| crystal | space group | system | method | remark | result | measured |
|---|---|---|---|---|---|---|
| Cd₂ZnSeTe₂ | P3m1 | substitutional Br on the Se site (BrSe) (next to 3 Cd and 1 Zn), 1 out of 6 | SCAN0 | - | computed largest E_g near the Fermi energy 0.876 eV; computed energy of the lowest unoccupied state relative to the highest occupied state 0.000 eV | - |
| 8H-ZnS | P63mc | Bi substituting for S (site 1 of 4), 1 in 32 | r²SCAN+rVV10 | doubtful: the moment doesn't fit the electron count, so bands are partly filled on this k-mesh | computed largest E_g near the Fermi energy 0.888 eV; computed energy of the lowest unoccupied state relative to the highest occupied state 0.000 eV | undoped ZnS (8H, P63mc): band gap = 3.83 eV |
| GaNbO4 | I-4 | - | HSE06 | - | computed largest E_g near the Fermi energy 6.560 eV; computed energy of the lowest unoccupied state relative to the highest occupied state 6.560 eV | - |
| wolframite-type InVO₄ | - | substitutional Cu on the In site (Cu_In), 1 out of 4 | HSE06 | - | computed largest E_g near the Fermi energy 1.595 eV; computed energy of the lowest unoccupied state relative to the highest occupied state 1.595 eV; net μ_spin per cell 2 Bohr magnetons; highest spin moment of any atom 1.021 Bohr magnetons | - |
| InSnI3 | Cmcm | Br substituting for I (site 2 of 2), 1 in 18 | DD-r²SCANH | - | computed largest E_g near the Fermi energy 2.616 eV; computed energy of the lowest unoccupied state relative to the highest occupied state 2.616 eV | - |
| wurtzite MgSe | P6₃mc | substitutional Zr on the Mg site (ZrMg), 1 out of 36 | PBEsol | doubtful: the moment doesn't fit the electron count, so bands are partly filled on this k-mesh | computed largest E_g near the Fermi energy 2.453 eV; computed energy of the lowest unoccupied state relative to the highest occupied state 0.000 eV | undoped MgSe (zinc blende, F-43m): band gap = 4.05 eV (300 K) |
| BiSb₂GaTe₆ | P1 | - | r²SCAN0 | - | computed largest E_g near the Fermi energy 1.359 eV; computed energy of the lowest unoccupied state relative to the highest occupied state 1.359 eV | - |
| In₆P₅As | Pm | - | M08-SO | - | computed largest E_g near the Fermi energy 2.583 eV; computed energy of the lowest unoccupied state relative to the highest occupied state 2.583 eV | - |
| ordered Sn₀.₂₅Si₀.₂₅Ge₀.₅ | Pmc2₁ | neutral antisite Si on the Ge sublattice (SiGe) (site 2 of 2), 32 atoms per supercell | HSEsol | - | computed largest E_g near the Fermi energy 0.399 eV; computed energy of the lowest unoccupied state relative to the highest occupied state 0.399 eV | - |
| Cs₂Li₂TiO₄ | P1̄ | substitutional N on the O site (NO) (site 2 of 4), 1 out of 16 | MS0 | - | computed largest E_g near the Fermi energy 2.287 eV; computed energy of the lowest unoccupied state relative to the highest occupied state 1.610 eV | - |
| thortveitite-type In₂Ge₂O₇ | C2/m | substitutional Cr on the Ge site (CrGe), 1 out of 8 | B1WC | doubtful | computed largest E_g near the Fermi energy 2.347 eV | undoped In2Ge2O7 (C2/m): band gap = 4.43 eV |
| NiHgF₆ | R3̄ | - | PBEsol+SOC | - | computed largest E_g near the Fermi energy 1.170 eV; computed energy of the lowest unoccupied state relative to the highest occupied state 1.170 eV | - |
| Sc₂Se₃ | - | freestanding sheet | HISS | - | computed largest E_g near the Fermi energy 2.809 eV; computed energy of the lowest unoccupied state relative to the highest occupied state 2.809 eV | - |
| ordered WS₀.₅Se₁.₅ | Imm2 | neutral native W interstitial (Wᵢ), 24 atoms per supercell | HSE06 | doubtful: the cells may differ in a second way, such as a distortion that only some of them made, so their differences needn't come from the stated change | computed largest E_g near the Fermi energy 0.249 eV | - |
| ordered Cd₀.₈₇₅Zn₀.₁₂₅S | Amm2 | substitutional P on the S site (PS) (site 1 of 6), 1 out of 16 | HSE06 | doubtful: the k-mesh, or the interpolation on it, may be too coarse | computed largest E_g near the Fermi energy 1.374 eV; net μ_spin per cell 1 Bohr magnetons; highest spin moment of any atom 0.411 Bohr magnetons | - |
| GeBi₄STe₆ | P3̄m1 | - | vdW-DF-cx | - | computed largest E_g near the Fermi energy 0.419 eV; computed energy of the lowest unoccupied state relative to the highest occupied state 0.419 eV | - |
| Ba2Ca2PBiO | I4mm | - | HSE06 | - | computed largest E_g near the Fermi energy 0.909 eV; computed energy of the lowest unoccupied state relative to the highest occupied state 0.909 eV | - |
| Cd₃Zn₃S₅Se | P1 | substitutional Al on the Zn site (AlZn) (site 1 of 3), 1 out of 6 | LAK | - | computed largest E_g near the Fermi energy 1.906 eV; computed energy of the lowest unoccupied state relative to the highest occupied state 0.000 eV | - |
| InAl₂B₃N₆ | Cm | - | HSE06 | - | computed largest E_g near the Fermi energy 2.828 eV; computed energy of the lowest unoccupied state relative to the highest occupied state 2.828 eV | - |
| In₃AlP₂As₂ | Amm2 | substitutional N on the As site (NAs), 1 out of 8 | HISS | - | computed largest E_g near the Fermi energy 1.257 eV; computed energy of the lowest unoccupied state relative to the highest occupied state 1.257 eV | - |
| CdHg₂SeTe₂ | I4̄m2 | - | HSE06 | - | computed largest E_g near the Fermi energy 0.350 eV; computed energy of the lowest unoccupied state relative to the highest occupied state 0.350 eV | - |
| Ca3Cu2Zn2P4 | P-3m1 | - | HSE06 | - | computed largest E_g near the Fermi energy 0.780 eV; computed energy of the lowest unoccupied state relative to the highest occupied state 0.780 eV | - |
| InGa₆P₄As₃ | Cm | neutral missing P atom (VP) (site 2 of 4), 42 atoms per supercell | HISS | doubtful | computed largest E_g near the Fermi energy 0.526 eV; net μ_spin per cell 0.500 Bohr magnetons; highest spin moment of any atom 0.059 Bohr magnetons | - |
| ScBiFe₂O₆ | Amm2 | neutral missing O atom (VO) (next to 2 Fe and 1 Sc), 30 atoms per supercell | HSE06 | not the ground state | computed largest E_g near the Fermi energy 2.363 eV; computed energy of the lowest unoccupied state relative to the highest occupied state 2.363 eV; net μ_spin per cell 28 Bohr magnetons; highest spin moment of any atom 3.956 Bohr magnetons | - |